First-principles data

Task: estimate the r2SCAN+DMFT at 600 K with a fixed double counting, paramagnetic result for monoclinic Hf$_{5}$NbC$_{6}$ (C2/m).
Answer: paramagnet's gap by DMFT 0.0 eV, mass enhancement by DMFT 1.01, electronic heat capacity coefficient γ by DMFT, per formula unit 5.0 mJ/(mol K²), largest instantaneous local moment along one axis by DMFT 1.63 μB and paramagnet's largest lasting local moment along one axis by DMFT 0.00 μB